HSE06 predicts that the (110) facet of CoCuAl2 in Fm-3m (6.1 Å film) has a work function of 4.79 eV.

rMS-RPBEl predicts that an oxygen-for-boron substitution in AlB2-type tantalum diboride in P6/mmm (1 in 16) has an average DOS within approximately ±0.4 eV of the Fermi level of 0.263 states/eV per atom.

HSE06 predicts that the (110) surface of BaSn2O3 in C2/c (15.0 Å film) has a calculated smallest direct gap of 2.025 eV.

r²SCAN predicts that a neutral hydrogen monovacancy in hexagonal LaH3O3 (28-atom cell, from the pure elements) has an E_f of 2.77 eV.

HISS gives SrSn2Te3 in P-3m1 an electron band mass of 0.19 m_e.

PBEsol gives the (11-20) facet of Nb4InB2P in P-6m2 (4.9 Å film) an average DOS within approximately ±0.2 eV of the Fermi level of 0.616 states/eV per atom.

HSE06 gives a hafnium-for-strontium substitution in BaSr2Pd in Cmcm (1 in 12) an average DOS within approximately ±0.4 eV of the Fermi level of 0.717 states/eV per atom.

PBEsol predicts that the (10-10) facet of ScCoGe in P-62m (11.0 Å film) has a work function of 3.68 eV.